NaInSe2 (#166) | PBEsol | theoretical lowest direct band-gap energy E_dir: 1.210 eV